Computed values

crystal & functional & remark & nearest-neighbor Cu distance at the saddle point of the minimum-barrier hop [Å] & height above the topmost atom of the clean surface at the saddle point of the lowest-barrier hop [Å] & net Bader charge at the saddle point of the lowest-energy hopping path [e] & magnitude of the Hirshfeld atomic spin population N↑ − N↓ of the adatom at the easiest hop's saddle point [μ_B] \\
\hline
single W adatom on the Cu(100) surface alloy with 25 at.% Pd in the outermost layer & r²SCAN+rVV10 & functionals disagree on its spin; the added element's arrangement is assumed & 2.40 & 1.89 & 0.35 & 3.79 \\